{"compound": "Ba2CuZn3Sn4", "space_group": "P-4m2", "method": "DFT-r2SCAN", "lattice parameter a [Å]": 4.710, "c [Å]": 11.28}
{"compound": "SrS2O6", "space_group": "R3", "method": "HSE06+D3", "lattice parameter a [Å]": 5.910, "c [Å]": 16.95, "density [g cm⁻³]": 2.406, "average nearest-neighbor distance ⟨d_NN⟩ [Å]": 1.562, "average interlayer spacing [Å]": 5.651}
{"compound": "S2 Ta1", "space_group": "R-3m", "system": "Mn atom occupying a Ta lattice site (MnTa), substitution level 1/8", "method": "r2SCAN+rVV10", "lattice parameter a [Å]": 3.395, "c [Å]": 35.74, "mean dopant-site bond length (CN = 6) [Å]": 2.445, "relative change in volume per atom [%]": 0.482}
{"compound": "As1 S2 Y3", "space_group": "Immm", "method": "DFT-r2SCAN", "lattice parameter a [Å]": 3.989, "length of lattice vector b [Å]": 5.633, "c [Å]": 11.92, "density [g cm⁻³]": 5.030, "average nearest-neighbor distance ⟨d_NN⟩ [Å]": 2.810, "smallest interatomic separation [Å]": 2.808}
{"compound": "Se6 Ta1 Te2 W3", "space_group": "P-6m2", "method": "r2SCAN+rVV10", "lattice parameter a [Å]": 3.395, "c [Å]": 26.73}
{"compound": "Al1 Cu1 Pt2", "space_group": "P4/mmm", "system": "Be atom occupying a Cu lattice site (BeCu), substitution level 1/8", "method": "DFT-r2SCAN", "lattice parameter a [Å]": 3.967, "c [Å]": 3.472, "mean dopant-site bond length (CN = 12) [Å]": 2.664, "relative change in volume per atom [%]": -0.656}
{"compound": "hexagonal close-packed Al", "method": "DFT-r2SCAN", "lattice parameter a [Å]": 2.819, "c [Å]": 4.636}
{"compound": "Mn3Fe2Pd2Ni3", "space_group": "P4mm", "system": "Au substituting for Pd (next to 8 Fe and 4 Pd), 12.5% Au", "method": "DFT-PBEsol", "lattice parameter a [Å]": 2.714, "c [Å]": 16.90, "mean dopant-site bond length (CN = 12) [Å]": 2.699, "relative change in volume per atom [%]": 0.752}
{"compound": "Ga3Al5P8", "space_group": "Amm2", "system": "Si substituting for P (site 5 of 6), 1 in 16", "method": "DFT-r2SCAN", "lattice parameter a [Å]": 3.855, "length of lattice vector b [Å]": 7.727, "c [Å]": 22.11, "mean dopant-site bond length (CN = 4) [Å]": 2.404, "relative change in volume per atom [%]": 0.600}
{"compound": "Ba2MgAu6Al", "system": "(11-20) film, about 10 Å thick (on the ordered crystal's own axes)", "method": "DFT-PBEsol", "lattice parameter a [Å]": 7.198, "length of lattice vector b [Å]": 9.941, "average nearest-neighbor distance ⟨d_NN⟩ [Å]": 2.689, "geometric thickness (center to center of the outermost atoms) [Å]": 9.443}
{"compound": "C2 N2 Nb1 Ti3", "space_group": "Cmmm", "method": "DFT-r2SCAN", "lattice parameter a [Å]": 6.117, "length of lattice vector b [Å]": 8.636, "c [Å]": 3.062}
{"compound": "Cr3PtN", "space_group": "Pm-3m", "system": "Sn substituting for Pt, 25% Sn", "method": "DFT-PBEsol", "remark": "not the ground state; doubtful", "lattice parameter a [Å]": 3.811, "mean dopant-site bond length (CN = 12) [Å]": 2.786, "relative change in volume per atom [%]": 1.809}
{"compound": "K2LiGaAs2", "space_group": "Cmce", "system": "Zn substituting for Ga, 1 in 4", "method": "DFT-r2SCAN", "lattice parameter a [Å]": 12.40, "length of lattice vector b [Å]": 15.41, "c [Å]": 6.201, "mean dopant-site bond length (CN = 4) [Å]": 2.588, "relative change in volume per atom [%]": -0.217}
{"compound": "S4 Se2 Sn2 Ta1", "system": "Cl atom occupying a S lattice site (ClS) (next to 3 Sn) in a sheet, substitution level 1/12", "method": "DFT-r2SCAN", "lattice parameter a [Å]": 3.630, "length of lattice vector b [Å]": 19.88, "geometric thickness (center to center of the outermost atoms) [Å]": 3.200, "mean dopant-site bond length (CN = 3) [Å]": 2.792, "relative change in area per atom [%]": 1.333}
{"compound": "TiCr2", "space_group": "Fd-3m", "system": "Sn substituting for Ti, 1 in 8", "method": "DFT-r2SCAN", "lattice parameter a [Å]": 6.840, "mean dopant-site bond length (CN = 16) [Å]": 2.886, "relative change in volume per atom [%]": 0.748}
{"compound": "Bi5SbS3Te6", "system": "As substituting for Te (site 2 of 6) in a sheet, 1 in 12", "method": "DFT-PBEsol", "lattice parameter a [Å]": 4.183, "length of lattice vector b [Å]": 11.12, "geometric thickness (center to center of the outermost atoms) [Å]": 7.583, "mean dopant-site bond length (CN = 6) [Å]": 3.006, "relative change in area per atom [%]": -0.792}
{"compound": "Li2 O3 Pt1", "space_group": "C2/m", "system": "Cd atom occupying a Li lattice site (CdLi) (site 1 of 3), substitution level 1/12", "method": "DFT-r2SCAN", "lattice parameter a [Å]": 5.247, "length of lattice vector b [Å]": 9.153, "c [Å]": 5.198, "mean dopant-site bond length (CN = 6) [Å]": 2.252, "relative change in volume per atom [%]": 5.171}
{"compound": "Sc1 Si2", "space_group": "C2/c", "method": "DFT-r2SCAN", "lattice parameter a [Å]": 5.219, "length of lattice vector b [Å]": 5.221, "c [Å]": 15.11}
{"compound": "Cs1 F3 Sr1", "space_group": "P4/mbm", "method": "DFT-r2SCAN", "lattice parameter a [Å]": 6.691, "c [Å]": 4.793}
{"compound": "Al1 Ga1 Mg1 Se2 Te2", "space_group": "P1", "system": "Bi atom occupying a Se lattice site (BiSe) (site 1 of 2), substitution level 1/10", "method": "DFT-HSE06", "lattice parameter a [Å]": 6.012, "length of lattice vector b [Å]": 6.088, "c [Å]": 7.026, "mean dopant-site bond length (CN = 3) [Å]": 2.753, "relative change in volume per atom [%]": 1.790}
{"compound": "As3 Ga2 In2 P1", "space_group": "C2", "system": "Si atom occupying a P lattice site (SiP), substitution level 1/4", "method": "DFT-r2SCAN", "lattice parameter a [Å]": 13.04, "length of lattice vector b [Å]": 5.841, "c [Å]": 5.838, "mean dopant-site bond length (CN = 4) [Å]": 2.483, "relative change in volume per atom [%]": 0.496}
{"compound": "4Ha-NbSe2", "system": "As atom occupying a Se lattice site (AsSe) (site 4 of 4), substitution level 1/24", "method": "r2SCAN+D3(BJ)", "lattice parameter a [Å]": 3.464, "c [Å]": 25.07, "mean dopant-site bond length (CN = 3) [Å]": 2.564, "relative change in volume per atom [%]": -0.270}
{"compound": "Ac1 N4 V1 Zn2", "space_group": "I-42m", "method": "DFT-HSE06", "lattice parameter a [Å]": 5.365, "c [Å]": 7.335, "density [g cm⁻³]": 7.310, "average nearest-neighbor distance ⟨d_NN⟩ [Å]": 1.972, "smallest interatomic separation [Å]": 1.804}
{"compound": "Au1 Cu1 Zr1", "space_group": "P-6m2", "method": "DFT-r2SCAN", "lattice parameter a [Å]": 4.468, "c [Å]": 2.940}
{"compound": "V2AlC MAX phase", "space_group": "P63/mmc", "system": "Pb substituting for V, 6.25% Pb", "method": "DFT-PBEsol", "lattice parameter a [Å]": 2.897, "c [Å]": 13.36, "mean dopant-site bond length (CN = 3) [Å]": 2.451, "relative change in volume per atom [%]": 3.879}
{"compound": "In3AlPSb3", "space_group": "R3m", "system": "Bi substituting for Sb (next to 1 Al and 3 In), 16.7% Bi", "method": "DFT-r2SCAN", "lattice parameter a [Å]": 4.467, "c [Å]": 43.96, "mean dopant-site bond length (CN = 4) [Å]": 2.815, "relative change in volume per atom [%]": 1.119}
{"compound": "Al3 In2 P1 Sb4", "space_group": "Imm2", "method": "DFT-r2SCAN", "lattice parameter a [Å]": 4.369, "length of lattice vector b [Å]": 4.370, "c [Å]": 30.93}
{"compound": "Ag8 Cu1", "space_group": "P-1", "method": "DFT-r2SCAN", "lattice parameter a [Å]": 4.965, "length of lattice vector b [Å]": 4.981, "c [Å]": 6.380, "density [g cm⁻³]": 10.25, "average nearest-neighbor distance ⟨d_NN⟩ [Å]": 2.811, "smallest interatomic separation [Å]": 2.791}
{"compound": "As5 B4 Ga1", "space_group": "Cm", "system": "Si atom occupying a Ga lattice site (SiGa), substitution level 1/5", "method": "DFT-r2SCAN", "lattice parameter a [Å]": 6.052, "length of lattice vector b [Å]": 17.64, "c [Å]": 3.477, "mean dopant-site bond length (CN = 4) [Å]": 2.333, "relative change in volume per atom [%]": -0.436}
{"compound": "Mo1 S2 Ta1 Te2", "system": "Sc atom occupying a Ta lattice site (ScTa) in a sheet, substitution level 1/6", "method": "DFT-r2SCAN", "lattice parameter a [Å]": 3.476, "length of lattice vector b [Å]": 6.022, "geometric thickness (center to center of the outermost atoms) [Å]": 3.471, "mean dopant-site bond length (CN = 3) [Å]": 2.494, "relative change in area per atom [%]": 0.638}
{"compound": "Be3 Nb1", "space_group": "R-3m", "system": "Hf atom occupying a Nb lattice site (HfNb) (16-fold site), substitution level 1/12", "method": "DFT-r2SCAN", "lattice parameter a [Å]": 4.573, "c [Å]": 21.05, "mean dopant-site bond length (CN = 16) [Å]": 2.739, "relative change in volume per atom [%]": 0.736}
{"compound": "Hg2Zn5Se7", "space_group": "Imm2", "method": "DFT-HSE06", "lattice parameter a [Å]": 4.113, "length of lattice vector b [Å]": 28.86, "c [Å]": 5.847}